{"formula": "GeNi₃Te₂", "sg": "#194", "xc": "r²SCAN+rVV10", "atomic volume [Å³/atom]": 18.1}